* A15 Nb3Si, under uniaxial strain of +2.4% in the [001] direction, other dimensions fixed: AM05 near-Fermi-level density of states (DOS, window half-width ≈ 0.2 eV) 1.270 states/eV per atom
* CuMoO4-III (P-1, No. 2), -2% (001) biaxial strain: r²SCAN largest atomic spin magnetic moment 0.663 μB, strain energy per atom 6.266 meV per atom, mean in-plane normal stress in the tension-positive convention -4.358 GPa
* Be4ZnTe5 (I-4m2, No. 119): PBEsol elastic stiffness constant C13 41.07 GPa, elastic stiffness constant C33 93.58 GPa, elastic stiffness constant C44 44.88 GPa, 50th-percentile optical transition energy 4.984 eV, Poisson's ratio νH in the Hill approximation 0.243, longitudinal wave speed cL in a polycrystal 4.487 km s⁻¹
* HfNbCoSi2 (C2/m, No. 12), +1.5% (010) biaxial strain: r²SCAN near-Fermi-level density of states (DOS, window half-width ≈ 0.2 eV) 0.562 states/eV per atom, strain energy per atom 6.439 meV per atom, mean in-plane normal stress in the tension-positive convention 4.368 GPa
* ordered Ir2Si0.5Ge0.5 (Pmn21, No. 31): r²SCAN near-Fermi-level density of states (DOS, window half-width ≈ 0.4 eV) 0.482 states/eV per atom
* Nb7C2N5 (Immm, No. 71), ordered Immm structure with 48% unlike-atom pairs: r²SCAN theoretical band gap Eg 0.0 eV
* ZrCo2Sb2 (P-3m1), at 6 GPa: PBEsol+DMFT largest long-lived d-shell local moment in the paramagnetic state 0.152 μB, maximum equal-time d-shell moment 1.373 μB, effective mass enhancement 1.302
* InAl3P3Sb (Pmm2, No. 25), ε_[001] = +1%, uniaxial: r²SCAN longest Al bond length in the first coordination shell 2.616 Å, average transverse strain -0.322 %
* CdI2-type SiS2 (P-3m1), +2.25% shear strain between [0001] and [1-100]: PBEsol+D3(BJ) strain energy per atom 0.537 meV per atom, shear stress component 0.437 GPa
* Pt5Sn2 (P4/mmm, No. 123), ε_[110] = +2%, uniaxial: rev-vdW-DF2 theoretical band gap Eg 0.0 eV
* K2CdTiO4 (I-4, No. 82): DD-RSH-CAM theoretical smallest valence-to-conduction band gap at the same k-point 6.825 eV
* V4CoNi3Si4 (Pmm2, No. 25), at p = 2 GPa: SevenNet-0 (machine-learned potential) volume per atom 14 A^3/atom
* Ta3Ru (Pm-3n, No. 223): r²SCAN Poisson's ratio νH in the Hill approximation 0.318, longitudinal wave speed cL in a polycrystal 4.906 km s⁻¹, transverse elastic wave velocity in the polycrystal 2.537 km s⁻¹, θD from the mean sound velocity 329.0 K
* PdAu (R-3m, No. 166): SevenNet-l3i5 (machine-learned potential) volume per atom 17 A^3/atom
* WRu2Zn (Fm-3m, No. 225): r²SCAN Poisson's ratio νH in the Hill approximation 0.301, longitudinal wave speed cL in a polycrystal 5.818 km s⁻¹, transverse elastic wave velocity in the polycrystal 3.102 km s⁻¹, θD from the mean sound velocity 427.9 K
* MgLi4P2 (P42/mnm, No. 136): PBEsol volume per atom 15 A^3/atom
* SrB2O4 (Cccm, No. 66), fixed CaB2O4 cell: r²SCAN hole effective mass (harmonic mean over directions) 1.369 m_0, 50th-percentile optical transition energy 14.88 eV
* TiCo4Cu (F-43m, No. 216): MACE-MPA-0 (machine-learned potential) G_VRH 75.23 GPa, Young's modulus E in the Hill approximation 199.9 GPa, elastic stiffness constant C11 271.7 GPa, elastic stiffness constant C12 155.3 GPa, elastic stiffness constant C44 89.32 GPa, Poisson's ratio νH in the Hill approximation 0.328
* Ga3Se3S (R-3m, No. 166): LDA K0 72 GPa
* BaFeO2H (P4/mmm, No. 123), magnetic ordering: 120° spiral: LDA near-Fermi-level density of states (DOS, window half-width ≈ 0.4 eV) 0.366 states/eV per atom, largest atomic spin magnetic moment 2.393 μB
* LiGaCl3Br (P1): r²SCAN theoretical smallest valence-to-conduction band gap at the same k-point 4.913 eV
* NbIr2Co (P4/mmm): PET-OMat-S (machine-learned potential) formation energy -0.4 eV atom⁻¹
* corundum-type Mg4Ta2O9, -2% (11-20) biaxial strain: PBEsol electron band mass 0.99 m_0
* pyrochlore Y2Mo2O7, +2% (001) biaxial strain: r²SCAN crystallographic density Dx 5.761 g/cm³, nearest-neighbor distance averaged over all atoms 2.093 Å, smallest first-neighbour distance of oxygen 2.036 Å, longest O bond length in the first coordination shell 2.243 Å, strain along the (001) plane normal -1.591 %